Cs3HfMo2(SO4)6 (P3) was studied in r2SCAN+U (remark: the magnetic order is undecided), where its largest local moment equals 1.80 μB, its volume magnetization μ_0M equals 0.10 T and its FM stabilisation energy against the most favourable competing order equals -0.3 meV per magnetic atom. Within r2SCAN meta-GGA, Y3PuGe3 (No. 5) is found to have a mass per unit volume of 6.95 g/cc, a cohesion energy of 4.80 eV/atom and a N(E_F) of 0.13 per eV per atom. chalcopyrite BeGeAs2 was studied in HSE06 hybrid DFT, where its volume per atom equals 19.7 Å^3/atom. orthorhombic barium metasilicate was studied in r2SCAN meta-GGA, where its mass per unit volume equals 4.41 g/cc, its energy relative to competing phases equals 15 meV per atom and its cohesion energy equals 6.27 eV/atom. Experiment gives it a density of 4.4 g/cm³ (given as specific gravity).